MnFeAl2 in I4/mmm, no. 139 by r²SCAN => density 5.11 g/cm³, energy above competing phases -7 meV/atom, cohesive energy 4.06 eV/atom, states at Fermi level 0.47 per eV per atom
Ni4InSn3(001) surface in Pmmn, no. 59, slab: large by r²SCAN => adsorption energy of H by r2SCAN -0.68 eV, adsorption energy of CO by r2SCAN -1.80 eV, adsorption energy of H less that of CO by r2SCAN 1.12 eV